Computed values

| crystal | space group | method | remark | ratio of bulk to shear moduli (K/G) | longitudinal sound velocity [km s⁻¹] | shear sound velocity [km s⁻¹] | average sound velocity [km s⁻¹] | characteristic Debye temperature Θ [K] | minimum lattice thermal conductivity κ_min [W/mK] |
|---|---|---|---|---|---|---|---|---|---|
| TiTa2Ir3 | Cmmm | r2SCAN | metallic, and in good metals electrons carry most of the heat | 2.70 | 4.87 | 2.43 | 2.72 | 325 | 0.87 |